DFT results

GGA-PBEsol predicts that AgCu4 [C2/m] (+1% biaxial strain in the (100) plane) has a density of electronic states g(E) within roughly 0.2 eV on either side of the Fermi level of 0.299 states/eV per atom, a strain energy of 0.945 meV per atom and an average of the two in-plane principal stresses (tension taken as positive) of 1.347 GPa. RPBE gives Li2AuCuCd4 [R3m] (lattice parameters set to Li2AuAgCd4 values) a density of electronic states g(E) within roughly 0.2 eV on either side of the Fermi level of 0.303 states/eV per atom.